DFT results

DFT (PBEsol) predicts that hexagonal RbNiBr3 [P63/mmc] (remark: not the ground state) has a max. atomic spin moment ms of 1.366 Bohr magnetons.
HISS predicts that the (11-20) surface of MnPbTeO6 [P312] (7.7 Å film) (remark: not the ground state) has an EA of 4.93 eV.
HSEsol gives a freestanding sheet of monoclinic ZrNb2Te6 [C2/m] (2-layer) (remark: doubtful: the cells may differ in a second way, such as a distortion that only some of them made, so their differences needn't come from the stated change) a near-Fermi-level density of states (DOS, window half-width ≈ 0.2 eV) of 0.517 states/eV per atom.
HSE06 hybrid DFT gives the neutral antimony vacancy in rhombohedral NaBa3SbO6 [R-3c] (vs. pure elements, 44 atoms/cell) (remark: doubtful: it includes the strain energy of another functional's geometry) an energy of formation of 12.03 eV.